crystal & space group & case & method & remark & result \\
\hline
TaTiC₂ (110) surface & P4/mmm & 11.0 Å thick film & optB88-vdW & - & density of states within about 0.2 eV of the Fermi energy 0.331 states/eV per atom \\
SnVSSe₃ & Cm & 2D sheet, 2 monolayers & GGA-PBE & - & density of states within about 0.2 eV of the Fermi energy 0.467 states/eV per atom; spin polarisation in the vicinity of the Fermi level 52.67 %; highest spin magnetic moment among all atomic sites 0.918 μB \\
ReMoS₄ & C2/m & 2D sheet, 3 monolayers & PBE+D3(BJ) & - & density of states within about 0.2 eV of the Fermi energy 0.457 states/eV per atom \\
Fe₂S₃ (0001) surface & R3̄c & 9.1 Å thick film & GGA-PBE & doubtful & density of states within about 0.2 eV of the Fermi energy 1.186 states/eV per atom \\
WP (112̄0) surface & P6̄m2 & 11.2 Å thick film & LDA & - & density of states within about 0.2 eV of the Fermi energy 0.563 states/eV per atom \\
Hf₄N₃ (100) surface & I4/mmm & 9.0 Å thick film & r²SCAN & - & density of states within about 0.2 eV of the Fermi energy 0.547 states/eV per atom \\
AlB2-type ScB2 & P6/mmm & - & SCAN & - & density of states within about 0.2 eV of the Fermi energy 0.277 states/eV per atom; mean Fermi velocity ⟨vF⟩ 6.296 10⁵ m/s \\
MoWAl (100) surface & I4mm & 8.1 Å thick film & LDA+SOC & - & density of states within about 0.2 eV of the Fermi energy 0.823 states/eV per atom \\
Pd2PtCo3O6 & C2/m & (100) surface, 12.7 Å film & optB88-vdW & - & density of states within about 0.2 eV of the Fermi energy 0.415 states/eV per atom \\
Al₄Cu₃ (100) surface & C2/m & 8.8 Å thick film & GGA-PBE & doubtful & density of states within about 0.2 eV of the Fermi energy 0.394 states/eV per atom \\
CuCo (112̄0) surface & R3̄m & 6.1 Å thick film & GGA-PBE & - & density of states within about 0.2 eV of the Fermi energy 0.908 states/eV per atom; spin polarisation in the vicinity of the Fermi level -66.61 %; highest spin magnetic moment among all atomic sites 1.790 μB \\
FeB-type TiSi (001) surface & Pnma & 9.9 Å thick film & r²SCAN & - & density of states within about 0.2 eV of the Fermi energy 0.769 states/eV per atom \\